Calculated properties

molecular O2 interstitial defect in a-InGaZnO4, mean over sites beside voids
functional: HSE06 (relaxed in HSE06)
remark: a learned potential made the glass; not checked against measurements; it may sooner change its charge at most sites; a lower hop is often missed; one hop doesn't show how mobile it is; the sites that gave a value needn't be typical
minimum energy barrier for one O2 hop to another site at charge 0: 1.87 eV